Calculated properties

crystal  symmetry  case  functional  result
CuGaCl2I2  No. 1  Se at the Cl position (SeCl) (site 1 of 2), substituted fraction x = 1/12  hybrid DFT (HSE06)  lattice constant a 6.329 Å; cell length b 6.362 Å; c 6.637 Å; average nearest-neighbor distance at the 2-coordinate dopant site 2.322 Å; change in average atomic volume -0.433 %
W3Mo2S7Se3  No. 8  -  vdW-DF3-opt2  conduction-band effective mass 0.62 mₑ